Computed values

Task: estimate the PBEsol ΔSCF on r²SCAN+rVV10 geometries result for a surface Hf atom (bonded to 6 O, and to Br of the adsorbate; 1.3 Å below the adsorbate-free surface's top heavy atom; one of 2 alike) beside reacted Br2 (split into Br (on Hf) and Br (on O)) on pristine (-111) facet of m-HfO2 (adsorbate coverage of 0.76 per nm²) (remark: its lab check passed, but had no case like this; its calibration, in a metal, may not carry over; other products may be lower; less sure for a transition metal in a compound).
Answer: Hf 4f7/2 core-level binding energy (CLBE, from the surface's pre-adsorption vacuum level, aligned to one measured peak) 21.33 eV